rev-vdW-DF2 run on a bilayer of α-In2Se3-type Al2Te3 (fourfold side down) on α-In2Se3-type Al2Te3 (fourfold side up) sliding from AcBbA BaAcB to AcBbA CbBaC stacking, sites lettered from the bottom, anions in capitals (remark: not checked against measurements) finished: lattice parameter fixed to that of the isolated monolayer = 4.094 Å
DFT (LDA) run on antiparallel heterobilayer of MgCl2 on PtS2 undergoing interlayer sliding from AbC AcB to AbC BaC, stacking written from the bottom layer up, anion sites capitalized, lattice mismatch fully accommodated by strain (remark: not checked against measurements) finished: cell parameter a = 3.532 Å, change in the electrostatic potential offset (upper vacuum plateau minus lower) = -77.2 mV, switchable P_2D (half the absolute change in vertical dipole per area) = 0.342 pC/m, sliding energy barrier from AbC AcB stacking = 12.69 meV per unit cell, sliding barrier per area out of AbC AcB stacking = 1.175 meV/Å², sliding energy barrier from AbC BaC stacking = 11.14 meV per unit cell